Calculated properties

[DFT-HSE06] V2ZnN in R-3m: DOS near EF (about ±0.2 eV) = 0.400 states/eV per atom, Fermi velocity averaged over the Fermi surface = 4.591 10⁵ m/s
[DFT-HSE06] Ca4Au2Ge in R-3m, (0001) facet, 16.5 Å thin film: work function φ = 2.6 eV